tetragonal SiGe4C3 (#121); LC-ωPBE (remark: doubtful: it includes the strain energy of another functional's geometry); energy of mixing from Si5C3 and Ge5C3 in the I-42m structure: 73.33 meV/atom
Si3Ge2C3 (C2); HSE06 (remark: doubtful: it includes the strain energy of another functional's geometry); energy of mixing from Si5C3 and Ge5C3 in the I-42m structure: 28.02 meV/atom